| Formula | Space group | Case | Functional | Remark | Result |
|---|---|---|---|---|---|
| Y2SnS | R-3m | on the lattice of Y2GeS | GGA-PBEsol | without LO-TO splitting | highest phonon wavenumber at q = 0 (without LO–TO splitting) 296 1/cm |
| rhombohedral Ca2Pd3Zn | R-3m, No. 166 | - | GGA-PBEsol | - | basal-plane ρλ 20.82 10⁻¹⁶ Ω m²; c-axis resistivity–mean free path product 14.20 10⁻¹⁶ Ω m²; ν (Hill average) 0.316; isotropic aggregate VP 4.600 km s⁻¹; shear sound speed (polycrystalline) 2.385 km s⁻¹; Debye temperature from elastic constants 302.1 K |
| monoclinic In2TeS4 | C2/m, No. 12 | - | r2SCAN+D3(BJ) | - | calculated VBM–CBM gap 1.11 eV |
| tetragonal CaCdGe | P4/nmm, No. 129 | keeping the CaMgGe lattice | HSEsol | - | calculated VBM–CBM gap 0.00 eV |
| orthorhombic TaTiC2 | Pmmn, No. 59 | - | PET-OMAD-S (machine-learned potential) | - | E_f -0.88 eV/atom |
| orthorhombic Pt2CuZn | Pmm2, No. 25 | - | LDA (VWN) | - | density of states N(E) averaged over approximately EF ± 0.2 eV 0.423 states/eV per atom; average band velocity magnitude at EF 6.247 10⁵ m/s |
| tetragonal Pt2AgAu5 | I4/mmm, No. 139 | -2% uniaxial strain parallel to [110] | TM | - | density of states N(E) averaged over approximately EF ± 0.2 eV 0.410 states/eV per atom; strain energy Es 0.913 meV/atom; axial stress under uniaxial loading (tensile positive) -0.933 GPa |
| cubic Cu6BSn2 | Fm-3m, No. 225 | - | GAM | - | minimum optical phonon frequency ω_min at the Γ point (imaginary modes negative) 54.55 1/cm |
| rhombohedral LuCoH6 | R-3m, No. 166 | - | GAM | - | me* 0.62 mₑ |
| half-Heusler MnCoTe | - | - | GGA-PBEsol | without LO-TO splitting | highest phonon wavenumber at q = 0 (without LO–TO splitting) 253 1/cm |
| cubic nickel germanate | Fd-3m, No. 227 | - | r²SCAN | without LO-TO splitting | highest phonon wavenumber at q = 0 (without LO–TO splitting) 740 1/cm |
| PbGe2Si5 | I-42m | - | GGA-PBEsol | - | minimum optical phonon frequency ω_min at the Γ point (imaginary modes negative) 69.22 1/cm |